First-principles data

HSE06-D3(BJ)//r²SCAN+rVV10 gives the reaction HfBr* + F* + SiBr4(g) → HfBr2* + SiFBr3(g) at a top Hf atom (originally bonded to 6 F) on amorphous HfF4 (1.39 nm² cell) (remark: not checked against measurements; one site of one small amorphous model) a reaction energy of the ligand's uptake of -0.28 eV.
HSE06-D3(BJ)//r²SCAN+rVV10 predicts that the reaction Al(C2H5)* + F* + Zn(C2H5)2(g) → Al(C2H5)2* + ZnF(C2H5)(g) at a top Al atom (originally bonded to 3 O and 3 F) on fluorinated α-Al2O3(0001) with 15.3×10¹⁴ F/cm² (1.37 nm² cell) (remark: not checked against measurements) has a reaction energy of the ligand's uptake of 2.12 eV.
RPBE//r²SCAN+rVV10 gives the reaction Hf(OiPr)* + iPrOH(g) → Hf(OiPr)2* + H* (on O) at a top Hf atom (originally bonded to 6 O) on uncovered monoclinic HfO2 (-111) (1.31 nm² cell) (remark: not checked against measurements) a reaction energy of the ligand's uptake of -0.25 eV.
rev-vdW-DF2//r²SCAN+rVV10 predicts that the reaction Zr(C2H5)* + F* + C2H6(g) → Zr(C2H5)2* + HF(g) at a top Zr atom (originally bonded to 6 F) on (100) crystal plane of beta-phase ZrF4, as a surface (1.54 nm² cell) (remark: not checked against measurements) has a reaction energy of the ligand's uptake of 2.76 eV.
ωB97M-V//r²SCAN+rVV10 predicts that the reaction Al* + F* + SiBr4(g) → AlBr* + SiFBr3(g) at a top Al atom (originally bonded to 5 F) on surface site with coordination number 5 on α-AlF3(01-12) (1.92 nm² cell) (remark: not checked against measurements; a state may be metastable) has a reaction energy of the ligand's uptake of 0.46 eV.